{"formula": "double perovskite LiLa2NbO6", "xc": "r2SCAN meta-GGA", "remark": "with a line 90% as strong at 159 cm⁻¹", "wavenumber of the most intense Raman band in the 120–400 cm⁻¹ region [cm-1]": 129}